Calculated properties

[r2SCAN] NaUO4 [R-3m], +1.2% biaxial strain in the (0001) plane: strain perpendicular to the (0001) plane = -1.223 %
[r2SCAN+D3(BJ)] ZrSnS2Se2 [P3m1], +2.4% biaxial strain in the (0001) plane: strain perpendicular to the (0001) plane = -1.496 %
[PBEsol] MgMnRu2 [R-3m], +3% biaxial strain in the (0001) plane: strain perpendicular to the (0001) plane = -1.769 %
[r2SCAN] Pt3Ir2Co5 [P3m1], +2.25% biaxial strain in the (0001) plane: strain perpendicular to the (0001) plane = -1.978 %
[HSE06] 6H-Ba3SrTa2O9, +0.8% biaxial strain in the (0001) plane: strain perpendicular to the (0001) plane = -0.855 %
[r2SCAN] Hf2TiW3C2 [P3m1], +1.5% biaxial strain in the (0001) plane: strain perpendicular to the (0001) plane = -0.990 %
[r2SCAN+rVV10] germanium carbide [P3m1], -1% biaxial strain in the (0001) plane: strain perpendicular to the (0001) plane = 0.220 %
[HSE06+D3] calcium astatide [P-3m1], +1% biaxial strain in the (0001) plane: strain perpendicular to the (0001) plane = -0.829 %
[r2SCAN] C14 Laves phase TaCo2, +0.5% biaxial strain in the (0001) plane: strain perpendicular to the (0001) plane = -0.365 %
[r2SCAN] nine-layer rhombohedral barium ruthenate, +2% biaxial strain in the (0001) plane: strain perpendicular to the (0001) plane = -1.131 %
[r2SCAN] Sc3O [P6322], +0.5% biaxial strain in the (0001) plane: strain perpendicular to the (0001) plane = -0.247 %
[r2SCAN+rVV10] Sc6SeTe8 [P3m1], +2% biaxial strain in the (0001) plane: strain perpendicular to the (0001) plane = -1.274 %